DFT results

r²SCAN predicts that interstitial C at the coincidence interface of B20 CoSi(001) with bcc Ta(110) (one solute per 1.15 nm² of interface, lattice-matched at 6:15 surface cells with a 1° twist, mismatch strain of 2.7% and -3.2% taken up by Ta) (remark: not checked against measurements; an idealized interface, with no sites tried inside the Ta; the host has moments that may be an artifact; the interface was relaxed in a higher electronic state; the conductor would break within itself first) has a ΔEFS of an interstitial solute, bulk CoSi site to CoSi fracture surface (negative if bound) of -2.76 eV. r²SCAN predicts that interstitial F at the coincidence interface of B20 CoSi(001) with Ta-terminated WC-type TaN(0001) (interfacial solute density of one atom per 1.54 nm², 8:21 surface cells in coincidence at 0°, TaN side strained by -0.5% and -1.5%) (remark: not checked against measurements; an idealized interface, with no sites tried inside the TaN; may not be fully relaxed; the host has moments that may be an artifact; the interface was relaxed in a higher electronic state; the conductor would break within itself first) has a ΔEFS of an interstitial solute, bulk CoSi site to CoSi fracture surface (negative if bound) of -6.50 eV. r²SCAN predicts that interstitial O at the coincidence interface of B20 CoSi(001) with O-terminated α-quartz SiO2(0001) (one solute atom per 1.54 nm², matched at 8:7 surface cells, rotated by 0°, SiO2 strained by 2.9% and 1.8%) (remark: not checked against measurements; an idealized interface, with no sites tried inside the SiO2; the partner has distorted; may not be fully relaxed; the host has moments that may be an artifact; the interface was relaxed in a higher electronic state; the conductor would break within itself first; the fracture surfaces are metastable; the bare oxygen-rich face may have a lower form) has a ΔEFS of an interstitial solute, bulk CoSi site to CoSi fracture surface (negative if bound) of -4.62 eV.